{"formula": "monoclinic WSnO5", "sg": "Pm", "xc": "PET-OMat-S (machine-learned potential)", "compression modulus [GPa]": 116}
{"formula": "Ni", "sg": "Fm-3m", "xc": "DFT (PBE)", "remark": "doubtful", "density [g/cm3]": 8.948, "lab value": "density = 8.9 g/cm³ (cubic, 293 K)"}
{"formula": "Be3Sn", "sg": "P-6m2", "xc": "PET-OMAD-S (machine-learned potential)", "volume [Å³ per atom]": 14.0}
{"formula": "GaTe", "case": "two-dimensional crystal", "xc": "DFT (r2SCAN)", "electron affinity χ [eV]": 3.70}